orthorhombic Zn3(SeH)2Se2 (Fdd2); r2SCAN+rVV10; magnetization M 0.0 Bohr magnetons per atom
orthorhombic ordered Cs0.5Rb0.5LaThTiO6 (Pmma); r2SCAN meta-GGA; density ρ 6.61 g/cm3; energy relative to the most stable decomposition products 39 meV/atom; cohesive energy (E_coh) 6.71 eV atom⁻¹